Relaxed structures from a DFT study of interstitial O near the interface of SiO2 on the polar faces of 4H-SiC

They can include metastable forms and reference structures, such as a clean host or a free molecule. Learned potentials proposed many of the starting structures, and made any amorphous part.

A periodic cell (C91H8O64Si120, charge -2), relaxed in r2SCAN:
283
Lattice="11.0972 0 0 -0.4268 11.089 0 -0.8096 0.6209 25.9901" pbc="T T T"
C 4.056 4.608 0.409
C 3.155 7.655 0.542
C 4.936 1.643 0.625
C 0.973 5.301 0.636
C 6.209 6.881 0.61
C 7.955 1.047 0.731
C 1.887 2.386 0.748
C 7.019 3.91 0.742
C 8.284 9.032 0.685
C 5.3 9.812 0.743
C 2.322 10.568 0.735
C 10.853 0.119 0.754
C 10.006 3.06 0.764
C 9.185 6.071 0.801
C 0.184 8.295 0.792
Si 2.766 5.86 1.054
Si 3.631 2.915 1.201
Si 6.594 2.199 1.334
Si 5.69 5.191 1.258
Si 7.855 7.323 1.33
Si 4.872 8.029 1.286
Si 1.908 8.817 1.31
Si 7.022 10.318 1.256
Si 4.045 11.041 1.343
Si 1.467 0.669 1.37
Si 0.608 3.593 1.358
Si 8.719 4.327 1.375
Si -0.213 6.578 1.407
Si 9.985 9.503 1.37
Si 9.63 1.375 1.483
C 2.596 5.804 2.928
C 5.781 5.077 3.149
C 6.593 2.15 3.227
C 3.625 2.921 3.154
C 0.611 3.597 3.242
Si 4.389 6.33 3.216
C 7.864 7.322 3.229
C 4.9 8.138 3.161
C 1.919 8.795 3.219
C 7.043 10.31 3.181
C 4.033 11.047 3.228
C 1.474 0.666 3.254
C 9.599 1.392 3.324
C 8.741 4.36 3.254
C -0.242 6.579 3.269
C 10.006 9.525 3.256
Si 6.173 0.426 3.837
Si 3.194 1.196 3.836
Si 5.325 3.415 3.828
Si 2.326 4.162 3.783
Si 7.424 5.586 3.843
Si 1.502 7.038 3.816
Si 6.569 8.574 3.821
Si 3.633 9.298 3.846
Si 0.211 1.897 3.899
Si 8.292 2.643 3.874
Si 10.451 4.847 3.867
Si 9.573 7.801 3.869
Si 0.634 10.017 3.866
Si 8.728 10.754 3.88
O 3.914 6.215 4.819
C 2.348 4.14 5.738
C 6.604 8.578 5.745
C 6.177 0.424 5.751
C 3.193 1.181 5.758
C 0.209 1.902 5.791
C 8.303 2.636 5.77
C 5.319 3.397 5.751
C 10.452 4.85 5.767
C 7.46 5.597 5.756
C 1.498 7.066 5.752
C 9.589 7.809 5.771
C 3.62 9.298 5.764
C 0.633 10.03 5.775
C 8.735 10.762 5.777
C 4.507 6.364 6.102
Si 1.491 0.672 6.391
Si 9.588 1.402 6.377
Si 6.589 2.146 6.37
Si 3.616 2.911 6.377
Si 0.652 3.637 6.375
Si 8.741 4.365 6.367
Si 5.788 5.087 6.44
Si -0.208 6.58 6.367
Si 7.87 7.331 6.362
Si 1.918 8.787 6.38
Si 10.02 9.533 6.388
Si 7.026 10.288 6.387
Si 4.043 11.029 6.38
Si 2.756 5.845 6.453
Si 4.921 8.127 6.455
C 1.485 0.675 8.299
C 9.582 1.396 8.266
C 6.587 2.133 8.274
C 3.617 2.896 8.301
C 0.644 3.63 8.274
C 8.737 4.359 8.267
C 5.75 5.105 8.32
C -0.216 6.583 8.264
C 7.865 7.338 8.259
C 4.9 8.093 8.343
C 1.913 8.798 8.294
C 10.017 9.539 8.29
C 7.021 10.288 8.3
C 4.041 11.028 8.299
C 2.725 5.836 8.365
Si 9.163 6.118 8.841
Si 7.88 0.923 8.919
Si 4.885 1.66 8.943
Si 1.913 2.407 8.929
Si 10.044 3.109 8.858
Si 7.007 3.854 8.874
Si 4.03 4.615 8.946
Si 1.037 5.345 8.948
Si 6.174 6.84 8.923
Si 3.187 7.567 8.945
Si 0.202 8.302 8.907
Si 8.302 9.052 8.911
Si 2.337 10.526 8.918
Si -0.658 11.27 8.909
Si 5.318 9.805 8.955
C 10.052 3.097 10.732
C 6.994 3.844 10.73
C 9.161 6.122 10.702
C 7.883 0.926 10.845
C 6.171 6.835 10.826
C 0.195 8.298 10.812
C 8.298 9.05 10.819
C 2.33 10.529 10.821
C -0.664 11.277 10.815
C 4.884 1.656 10.889
C 1.909 2.414 10.85
C 4.041 4.612 10.862
C 1.04 5.342 10.864
C 3.193 7.574 10.859
C 5.315 9.798 10.863
Si 8.738 4.356 11.131
Si 1.475 0.679 11.424
Si 5.775 5.094 11.418
Si -0.262 6.565 11.424
Si 7.885 7.304 11.413
Si 1.897 8.805 11.437
Si 10.016 9.546 11.413
Si 9.591 1.427 11.465
Si 6.61 2.163 11.473
Si 3.603 2.904 11.517
Si 0.602 3.621 11.479
Si 2.762 5.847 11.478
Si 4.903 8.067 11.488
Si 7.026 10.285 11.462
Si 4.022 11.006 11.497
C 8.745 4.343 12.859
C 1.477 0.679 13.291
C 5.818 5.081 13.307
C -0.286 6.539 13.334
C 7.903 7.275 13.319
C 1.877 8.801 13.319
C 10.017 9.563 13.292
C 6.621 2.176 13.417
C 0.566 3.626 13.441
C 2.782 5.862 13.392
C 4.92 8.059 13.44
C 7.024 10.282 13.358
C 4.017 10.984 13.425
C 9.586 1.455 13.457
C 3.584 2.921 13.49
Si 7.639 5.441 13.831
Si 8.358 2.881 13.911
Si 10.2 4.797 13.885
Si 4.553 6.301 13.95
Si 1.42 7.077 13.923
Si 9.598 7.82 13.878
Si 0.618 10.048 13.909
Si 6.168 0.426 13.985
Si 3.163 1.149 13.985
Si 0.226 1.875 14.015
Si 5.348 3.412 13.99
Si 6.662 8.53 13.991
Si 8.731 10.782 13.955
Si 2.249 4.195 14.062
Si 3.555 9.22 14.053
C 8.722 4.408 15.184
H 1.26 7.156 15.37
O 9.54 7.956 15.514
O 6.044 0.417 15.604
O 2.958 1.028 15.622
O 5.5 3.619 15.63
O 4.782 6.163 15.587
O 6.986 8.57 15.63
O 0.669 10.213 15.561
O 8.735 10.528 15.594
O 0.429 1.66 15.683
O 1.997 4.474 15.684
O 3.319 8.947 15.676
Si 1.532 0.545 16.245
Si 8.485 9.017 16.158
H 8.701 4.448 16.27
Si 5.177 4.912 16.549
H 10.39 1.743 17.088
Si 2.391 5.128 17.118
O 2.432 6.745 17.125
Si 3.074 8.239 17.127
Si 6.213 0.739 17.16
O 7.438 1.779 17.315
O 3.873 4.572 17.445
O 6.267 5.275 17.683
O 8.745 8.962 17.728
O 4.878 1.445 17.763
O 4.543 8.162 17.788
O 1.226 11.5 17.847
O 6.077 10.399 17.886
O 10.005 1.526 17.95
O 2.095 9.101 18.089
O 1.478 4.566 18.329
Si 8.595 2.145 18.385
O 8.708 3.768 18.518
Si 5.566 9.057 18.645
O 8.931 6.473 18.702
Si 8.378 7.98 18.954
Si 1.469 10.318 18.959
O 6.766 8.058 19.062
Si 4.541 2.201 19.162
O 2.978 2.589 19.274
Si 5.873 5.025 19.277
O 5.478 3.469 19.43
Si 8.694 5.067 19.49
O 0.043 10.003 19.636
Si 1.864 3.688 19.654
O 8.143 1.438 19.767
H 4.826 5.92 19.756
O 4.814 9.539 19.972
O 0.511 2.974 20.186
O 7.223 5.216 20.152
O 2.482 10.659 20.197
O 4.944 1.147 20.306
O 9.036 8.572 20.288
O 9.803 4.857 20.634
Si 4.041 10.747 20.695
Si 10.082 9.682 20.821
O 2.418 4.642 20.861
Si 8.65 1.154 21.275
Si -0.524 3.586 21.294
O 9.241 10.98 21.29
O 9.503 2.467 21.707
O 1.012 6.671 21.727
O -0.226 9.021 22.06
O 7.329 0.92 22.187
Si 1.641 5.239 22.17
O 4.534 10.631 22.225
O 0.408 4.194 22.484
Si 0.179 7.622 22.75
Si 5.619 11.51 23.079
O 9.923 6.808 23.167
O 2.543 5.497 23.47
O 5.194 1.55 23.803
O 1.161 7.908 23.997
O 4.166 3.699 24.142
O 8.78 4.456 24.054
O 5.077 6.02 24.224
O 3.948 8.225 24.209
O 6.689 8.281 24.18
O 2.361 10.148 24.248
O 9.745 2.045 24.3
O 8.72 10.389 24.312
O 6.184 10.674 24.313
O -0.003 11.278 24.311
O 2.616 1.615 24.35
Si 9.529 5.877 24.437
Si 3.709 5.163 24.568
Si 4.077 2.226 24.739
Si 2.449 8.599 24.719
Si 5.338 7.537 24.758
Si 7.332 9.669 24.825
Si 1.5 11.341 24.887
Si 9.631 11.645 24.886
Si 8.773 3.133 25.038
O -0.156 5.635 25.212
O 7.432 2.141 25.31
O 8.501 6.762 25.328
H 0.993 3.015 25.644
H 6.275 4.487 25.638
H 4.465 10.494 25.643
H -0.649 8.875 25.686

A periodic cell (C91H8O64Si120, charge -2), relaxed in r2SCAN:
283
Lattice="11.0972 0 0 -0.4268 11.089 0 -0.8096 0.6209 25.9901" pbc="T T T"
C 4.084 4.625 0.469
C 4.941 1.633 0.635
C 3.179 7.627 0.611
C 7.966 1.043 0.736
C 0.973 5.299 0.686
C 6.183 6.849 0.66
C 8.277 9.027 0.696
C 5.312 9.836 0.734
C 2.325 10.578 0.719
C 10.858 0.113 0.759
C 1.894 2.39 0.754
C 10.018 3.054 0.775
C 7.04 3.89 0.778
C 9.193 6.064 0.814
C 0.167 8.283 0.754
Si 2.755 5.826 1.134
Si 3.639 2.899 1.234
Si 5.743 5.134 1.306
Si 4.917 8.098 1.291
Si 1.874 8.836 1.3
Si 7.032 10.325 1.268
Si 1.472 0.667 1.376
Si 6.6 2.177 1.354
Si 0.613 3.588 1.38
Si 8.741 4.32 1.4
Si -0.208 6.585 1.438
Si 7.862 7.314 1.355
Si 9.987 9.494 1.376
Si 4.037 11.034 1.369
Si 9.639 1.368 1.494
C 2.724 5.714 2.994
C 5.03 8.111 3.104
C 1.799 8.905 3.12
C 6.596 2.149 3.24
C 3.635 2.871 3.162
C 5.724 5.122 3.198
C 7.91 7.312 3.236
C 7.048 10.334 3.187
C 4.033 11.006 3.24
C 1.465 0.697 3.256
C 9.606 1.393 3.329
C 0.605 3.605 3.258
C 8.741 4.356 3.27
C -0.194 6.577 3.287
C 9.977 9.529 3.257
Si 3.204 1.153 3.847
Si 5.315 3.403 3.836
Si 2.345 4.105 3.775
Si 7.427 5.594 3.85
Si 4.378 6.424 3.824
Si 1.611 7.107 3.849
Si 6.633 8.58 3.802
Si 0.598 10.052 3.843
Si 6.152 0.417 3.852
Si 0.21 1.908 3.913
Si 8.299 2.635 3.886
Si 10.458 4.865 3.886
Si 9.612 7.792 3.881
Si 3.58 9.17 3.864
Si 8.722 10.759 3.89
O 3.189 7.549 4.338
C 2.349 4.127 5.72
C 6.598 8.565 5.729
C 6.177 0.419 5.76
C 3.189 1.18 5.765
C 0.204 1.9 5.797
C 8.302 2.628 5.777
C 5.326 3.37 5.753
C 10.442 4.844 5.779
C 7.458 5.588 5.757
C 4.519 6.288 5.796
C 1.422 7.054 5.81
C 9.58 7.806 5.778
C 3.623 9.36 5.815
C 0.62 10.035 5.764
C 8.726 10.757 5.781
Si 1.488 0.666 6.39
Si 9.585 1.395 6.381
Si 6.592 2.131 6.373
Si 3.616 2.9 6.372
Si 0.651 3.635 6.369
Si 8.736 4.357 6.37
Si 5.758 5.089 6.391
Si 2.77 5.855 6.373
Si -0.239 6.572 6.4
Si 7.862 7.328 6.355
Si 4.882 8.06 6.365
Si 1.911 8.791 6.382
Si 10.017 9.53 6.387
Si 7.015 10.271 6.385
Si 4.044 11.044 6.408
C 1.484 0.671 8.299
C 9.583 1.391 8.268
C 6.589 2.125 8.274
C 3.62 2.889 8.294
C 0.651 3.629 8.266
C 8.736 4.353 8.267
C 5.747 5.097 8.286
C 2.762 5.839 8.3
C -0.229 6.575 8.287
C 7.863 7.33 8.251
C 4.895 8.065 8.287
C 1.905 8.801 8.299
C 10.014 9.535 8.29
C 7.019 10.278 8.295
C 4.043 11.036 8.319
Si 9.157 6.111 8.846
Si 7.879 0.914 8.916
Si 4.889 1.659 8.948
Si 1.917 2.402 8.922
Si 10.047 3.107 8.853
Si 7.004 3.85 8.859
Si 4.04 4.61 8.923
Si 1.056 5.348 8.916
Si 6.167 6.829 8.897
Si 3.191 7.567 8.916
Si 0.2 8.299 8.907
Si 8.299 9.043 8.903
Si 5.312 9.785 8.926
Si 2.337 10.524 8.92
Si -0.657 11.264 8.907
C 10.056 3.094 10.727
C 6.993 3.842 10.718
C 9.157 6.116 10.704
C 7.883 0.92 10.842
C 1.913 2.409 10.844
C 4.042 4.609 10.846
C 1.053 5.342 10.84
C 6.169 6.828 10.808
C 3.195 7.568 10.839
C 0.194 8.295 10.812
C 8.299 9.043 10.814
C 5.314 9.785 10.845
C 2.33 10.526 10.822
C -0.663 11.273 10.813
C 4.886 1.655 10.891
Si 8.737 4.351 11.124
Si 1.477 0.675 11.419
Si 5.776 5.09 11.404
Si -0.257 6.561 11.409
Si 7.882 7.299 11.405
Si 1.899 8.8 11.428
Si 10.016 9.542 11.408
Si 9.592 1.424 11.459
Si 6.612 2.161 11.467
Si 3.605 2.902 11.51
Si 0.609 3.621 11.465
Si 2.767 5.844 11.464
Si 4.904 8.06 11.472
Si 7.024 10.277 11.451
Si 4.026 10.999 11.487
C 8.745 4.335 12.852
C 1.48 0.676 13.286
C 5.819 5.078 13.296
C -0.282 6.533 13.323
C 7.903 7.271 13.312
C 1.881 8.796 13.313
C 10.018 9.558 13.288
C 7.025 10.278 13.35
C 6.625 2.173 13.411
C 0.569 3.624 13.432
C 2.786 5.858 13.382
C 4.921 8.054 13.429
C 4.022 10.98 13.419
C 9.588 1.451 13.453
C 3.586 2.919 13.485
Si 7.64 5.437 13.821
Si 8.361 2.876 13.906
Si 10.201 4.792 13.875
Si 4.556 6.297 13.941
Si 1.424 7.072 13.914
Si 9.599 7.814 13.869
Si 0.62 10.044 13.902
Si 8.732 10.777 13.948
Si 6.172 0.424 13.979
Si 3.167 1.146 13.978
Si 0.229 1.873 14.008
Si 5.351 3.409 13.982
Si 6.663 8.526 13.983
Si 3.559 9.216 14.045
Si 2.252 4.193 14.057
C 8.725 4.406 15.177
H 1.265 7.148 15.362
O 9.541 7.949 15.506
O 6.055 0.419 15.601
O 2.963 1.024 15.616
O 5.509 3.619 15.622
O 4.787 6.162 15.579
O 6.987 8.566 15.624
O 0.673 10.21 15.555
O 8.736 10.523 15.588
O 0.434 1.659 15.678
O 2 4.476 15.681
O 3.328 8.945 15.671
Si 8.487 9.011 16.15
Si 1.536 0.543 16.238
H 8.704 4.449 16.263
Si 5.185 4.911 16.54
H 10.396 1.746 17.08
Si 2.4 5.129 17.114
O 2.442 6.746 17.121
Si 3.083 8.242 17.123
Si 6.218 0.743 17.156
O 7.443 1.783 17.322
O 3.881 4.57 17.438
O 6.275 5.278 17.673
O 8.752 8.96 17.721
O 4.881 1.452 17.755
O 4.548 8.168 17.792
O 1.229 11.5 17.842
O 10.014 1.532 17.945
O 6.079 10.406 17.888
O 2.101 9.101 18.086
O 1.495 4.576 18.337
Si 8.605 2.148 18.386
O 8.719 3.77 18.526
Si 5.574 9.062 18.649
O 8.943 6.477 18.707
Si 8.389 7.985 18.953
Si 1.478 10.321 18.955
O 6.776 8.064 19.063
Si 4.552 2.208 19.155
O 2.99 2.597 19.284
Si 5.882 5.031 19.268
O 5.489 3.474 19.424
Si 8.703 5.071 19.495
O 0.059 10.003 19.647
Si 1.879 3.7 19.663
H 4.833 5.925 19.745
O 8.163 1.438 19.771
O 4.83 9.542 19.983
O 7.228 5.223 20.148
O 0.523 2.989 20.195
O 2.497 10.668 20.187
O 4.964 1.151 20.295
O 9.048 8.579 20.286
O 9.807 4.864 20.645
Si 4.052 10.756 20.691
Si -1.001 9.682 20.829
O 2.433 4.648 20.879
Si 8.667 1.157 21.28
Si -0.514 3.596 21.303
O 9.258 10.982 21.301
O 9.518 2.47 21.715
O 1.036 6.681 21.751
O -0.218 9.016 22.073
O 7.343 0.924 22.189
Si 1.656 5.243 22.189
O 4.53 10.655 22.228
O 0.418 4.202 22.496
Si 0.193 7.624 22.773
Si 5.629 11.521 23.078
O 9.944 6.801 23.19
O 2.548 5.502 23.501
O 5.226 1.573 23.813
O 1.159 7.9 24.035
O 8.819 4.45 24.071
O 4.132 3.696 24.186
O 3.947 8.184 24.249
O 6.684 8.261 24.241
O 2.643 1.585 24.324
O 9.753 2.032 24.307
O 5.095 5.993 24.255
O 2.369 10.11 24.296
O 8.719 10.379 24.324
O 6.184 10.66 24.3
O 0.004 11.267 24.305
Si 9.559 5.874 24.464
Si 3.71 5.169 24.603
Si 4.085 2.21 24.751
Si 5.338 7.507 24.801
Si 2.454 8.563 24.77
Si 7.33 9.667 24.841
Si 1.508 11.331 24.884
Si 9.641 11.632 24.892
Si 8.792 3.126 25.048
O -0.123 5.659 25.25
O 7.439 2.149 25.32
O 8.508 6.74 25.343
H 1.006 3.028 25.649
H 4.47 10.518 25.636
H 6.267 4.499 25.674
H -0.716 8.836 25.654

A periodic cell (C91H8O64Si120), relaxed in r2SCAN:
283
Lattice="11.0972 0 0 -0.4268 11.089 0 -0.8096 0.6209 25.9901" pbc="T T T"
C 4.06 4.597 0.473
C 4.928 1.603 0.629
C 3.163 7.592 0.62
C 7.956 1.01 0.725
C 1.881 2.346 0.747
C 0.96 5.266 0.687
C 6.144 6.836 0.689
C 8.272 9 0.696
C 10.848 0.081 0.758
C 10.005 3.019 0.765
C 7.021 3.857 0.752
C 9.161 6.031 0.768
C 0.179 8.261 0.796
C 5.3 9.786 0.775
C 2.314 10.522 0.761
Si 2.751 5.806 1.127
Si 3.624 2.864 1.214
Si 6.59 2.146 1.331
Si 5.729 5.098 1.274
Si 7.843 7.291 1.333
Si 4.866 8.058 1.328
Si 7.029 10.293 1.264
Si 1.457 0.628 1.377
Si 0.598 3.547 1.361
Si 8.723 4.285 1.362
Si -0.254 6.544 1.379
Si 1.894 8.779 1.352
Si 9.981 9.471 1.375
Si 4.032 11.015 1.353
Si 9.627 1.336 1.483
C 3.623 2.861 3.141
C 2.752 5.781 3.058
C 6.589 2.126 3.218
C 0.611 3.574 3.243
C 8.713 4.322 3.235
C 5.718 5.085 3.175
C -0.271 6.517 3.218
C 7.864 7.293 3.217
C 4.865 8.05 3.218
C 7.032 10.287 3.187
C 4.035 11.012 3.23
C 1.471 0.633 3.26
C 9.597 1.36 3.32
C 1.901 8.747 3.267
C 10.003 9.493 3.262
Si 1.457 6.96 3.739
Si 5.306 3.362 3.829
Si 2.342 4.073 3.802
Si 7.425 5.57 3.837
Si 4.43 6.311 3.801
Si 6.583 8.547 3.83
Si 6.173 0.412 3.854
Si 3.19 1.151 3.852
Si 0.206 1.865 3.91
Si 8.289 2.605 3.876
Si 10.418 4.799 3.86
Si 9.572 7.771 3.868
Si 3.607 9.297 3.883
Si 0.626 9.991 3.89
Si 8.725 10.724 3.895
C 1.331 6.656 5.562
C 6.213 0.444 5.749
C 5.317 3.369 5.735
C 2.362 4.01 5.716
C 10.388 4.779 5.741
C 7.428 5.585 5.733
C 4.418 6.323 5.704
C 6.577 8.556 5.731
C 3.202 1.151 5.761
C 0.19 1.884 5.787
C 8.295 2.614 5.76
C 9.569 7.791 5.755
C 3.696 9.422 5.774
C 0.626 10.049 5.791
C 8.732 10.735 5.777
Si 5.712 5.109 6.347
Si -0.315 6.487 6.349
O 2.096 7.587 6.301
Si 1.484 0.705 6.414
Si 9.575 1.382 6.385
Si 6.603 2.148 6.377
Si 3.629 2.855 6.387
Si 0.635 3.609 6.367
Si 8.7 4.332 6.363
Si 2.742 5.726 6.354
Si 7.848 7.322 6.355
Si 4.863 8.068 6.366
Si 10.015 9.513 6.406
Si 7.02 10.271 6.394
Si 4.109 11.089 6.404
Si 2.04 9.158 6.556
C 8.732 4.375 8.244
C 5.722 5.127 8.238
C -0.2 6.611 8.225
C 7.86 7.346 8.235
C 1.485 0.709 8.309
C 9.579 1.404 8.259
C 6.593 2.151 8.264
C 3.621 2.898 8.293
C 0.639 3.646 8.251
C 2.748 5.846 8.268
C 4.88 8.08 8.263
C 10.013 9.554 8.286
C 7.016 10.292 8.289
C 4.055 11.065 8.31
C 1.933 8.934 8.395
Si 6.995 3.882 8.842
Si 9.167 6.137 8.826
Si 7.877 0.934 8.921
Si 1.911 2.437 8.934
Si 10.038 3.123 8.851
Si 4.029 4.627 8.92
Si 1.051 5.364 8.903
Si 6.159 6.847 8.888
Si 3.182 7.595 8.914
Si 0.211 8.342 8.902
Si 8.297 9.06 8.907
Si 5.31 9.804 8.931
Si -0.659 11.289 8.918
Si 4.901 1.686 8.961
Si 2.356 10.616 9.004
C 10.052 3.117 10.716
C 6.988 3.874 10.695
C 9.167 6.143 10.676
C 7.881 0.944 10.835
C 1.909 2.441 10.844
C 4.039 4.635 10.831
C 1.05 5.368 10.82
C 6.167 6.852 10.789
C 3.193 7.591 10.827
C 0.199 8.32 10.797
C 8.299 9.067 10.804
C 5.31 9.807 10.839
C -0.661 11.298 10.812
C 4.89 1.682 10.888
C 2.34 10.581 10.867
Si 8.736 4.379 11.112
Si 1.472 0.715 11.444
Si 5.772 5.117 11.4
Si -0.254 6.587 11.405
Si 7.884 7.321 11.396
Si 1.903 8.831 11.433
Si 10.018 9.566 11.409
Si 9.59 1.449 11.465
Si 6.614 2.191 11.467
Si 3.605 2.93 11.516
Si 0.603 3.65 11.467
Si 2.763 5.869 11.462
Si 4.901 8.081 11.473
Si 7.024 10.301 11.453
Si 4.036 11.033 11.515
C 8.742 4.364 12.838
C 1.475 0.709 13.297
C 5.817 5.104 13.283
C -0.283 6.559 13.309
C 7.903 7.294 13.294
C 1.881 8.822 13.309
C 10.02 9.583 13.28
C 7.025 10.302 13.342
C 9.586 1.477 13.448
C 6.625 2.201 13.401
C 0.565 3.652 13.424
C 2.783 5.882 13.371
C 4.92 8.077 13.419
C 4.028 11.007 13.43
C 3.585 2.946 13.479
Si 7.638 5.463 13.812
Si 8.359 2.905 13.899
Si 10.197 4.82 13.867
Si 4.554 6.321 13.938
Si 1.422 7.098 13.911
Si 9.598 7.839 13.861
Si 0.62 10.071 13.906
Si 8.732 10.8 13.947
Si 6.177 0.451 13.985
Si 3.166 1.174 13.988
Si 0.225 1.902 14.019
Si 5.351 3.436 13.979
Si 6.664 8.549 13.977
Si 2.248 4.22 14.056
Si 3.56 9.239 14.05
C 8.721 4.435 15.164
H 1.259 7.167 15.358
O 9.54 7.968 15.494
O 6.067 0.449 15.6
O 2.959 1.055 15.621
O 5.514 3.644 15.612
O 4.789 6.182 15.57
O 6.99 8.584 15.612
O 0.672 10.237 15.554
O 8.736 10.541 15.581
O 0.428 1.688 15.682
O 1.994 4.499 15.674
O 3.327 8.96 15.667
Si 8.488 9.029 16.148
Si 1.531 0.57 16.246
H 8.701 4.476 16.25
Si 5.185 4.933 16.539
H 10.403 1.763 17.114
Si 2.397 5.147 17.113
O 2.438 6.763 17.112
Si 3.08 8.258 17.125
Si 6.227 0.756 17.163
O 7.447 1.799 17.327
O 3.879 4.585 17.427
O 6.275 5.297 17.67
O 8.756 8.972 17.716
O 1.649 0.431 17.846
O 4.887 1.454 17.766
O 4.546 8.184 17.79
O 6.092 10.411 17.875
O 10.012 1.531 17.969
O 2.096 9.121 18.079
O 1.495 4.587 18.334
Si 8.604 2.16 18.396
O 8.725 3.782 18.525
Si 5.581 9.072 18.64
O 8.952 6.489 18.703
Si 8.391 7.995 18.947
Si 1.477 10.336 18.954
O 6.779 8.07 19.054
Si 4.557 2.221 19.16
O 2.993 2.606 19.282
Si 5.884 5.048 19.266
O 5.491 3.491 19.422
Si 8.705 5.085 19.49
Si 1.88 3.705 19.654
H 4.834 5.941 19.744
O 0.063 10.018 19.657
O 8.151 1.455 19.783
O 4.845 9.563 19.977
O 7.232 5.239 20.146
O 0.526 2.997 20.196
O 2.5 10.679 20.185
O 4.964 1.172 20.315
O 9.044 8.592 20.284
O 9.806 4.875 20.647
Si 4.055 10.769 20.68
Si 10.09 9.695 20.824
O 2.435 4.654 20.877
Si 8.667 1.168 21.283
Si -0.517 3.604 21.294
O 9.256 10.992 21.317
O 9.519 2.48 21.728
O 1.049 6.7 21.747
O -0.236 9.024 22.082
O 7.352 0.926 22.217
Si 1.65 5.251 22.171
O 4.524 10.652 22.227
O 0.411 4.218 22.495
Si 0.181 7.627 22.753
Si 5.626 11.509 23.069
O 9.95 6.775 23.177
O 2.534 5.515 23.499
O 5.219 1.553 23.829
O 8.824 4.417 24.068
O 1.12 7.896 24.054
O 4.083 3.67 24.19
O 9.765 1.996 24.307
O 5.087 5.96 24.298
O 3.92 8.141 24.259
O 6.662 8.23 24.272
O 2.387 10.086 24.33
O 8.708 10.342 24.328
O 6.162 10.638 24.307
O -0.003 11.199 24.334
O 2.613 1.548 24.364
Si 9.57 5.841 24.435
Si 3.681 5.15 24.587
Si 4.065 2.18 24.738
Si 5.311 7.486 24.81
Si 2.43 8.531 24.762
Si 7.311 9.647 24.832
Si 1.496 11.283 24.905
Si 9.63 11.592 24.883
Si 8.793 3.088 25.028
O 7.443 2.105 25.314
O -0.115 5.623 25.25
O 8.509 6.715 25.307
H 0.989 2.97 25.641
H 6.24 4.464 25.648
H -0.631 8.864 25.689
H 4.459 10.417 25.673
